Calculated properties

CsLaTe2 in #166 | r2SCAN+rVV10 | energy to give off solid Te: 2.93 eV per Te atom | mass that the first step gives off as Te: 12.1 %
defect chalcopyrite cadmium gallium telluride in #82 | r2SCAN+rVV10 | energy to give off solid Te: 0.40 eV per Te atom | mass that the first step gives off as Te: 16.7 %